According to MACE-MPA-0+D3(BJ) (machine-learned potential), Mg2Ge2PBi2As [C2] (remark: doubtful: it relaxed to a cell whose proportions differ from the given one's by over 8%) has a B0 of 43 GPa.
At the HISS level, fluorine (F) [I4/m] shows a theoretical lowest direct bandgap of 8.190 eV.
At the WC level, Sr2MnCdO2Se2 [Cm] shows a largest on-site spin moment of 4.211 Bohr magnetons.
At the r²SCAN+SOC level, CaScTiPt2 [I-4m2] shows a formation energy per atom of -0.97 eV/atom.
According to SOGGA, FeNi4 [Immm] has a formation energy per atom of -0.03 eV/atom.
According to HSE12s+SOC, Hf2SiN [P63/mmc] has a density of electronic states g(E) within roughly 0.2 eV on either side of the Fermi level of 0.294 states/eV per atom.
According to DFT (LDA), NbW2Mo5 [I4/mmm] has a theoretical bandgap of 0.00 eV.
According to vdW-DF, rubidium orthovanadate (Rb3VO4) [P-43m] has an average volume per atom of 23.6 Å³ per atom.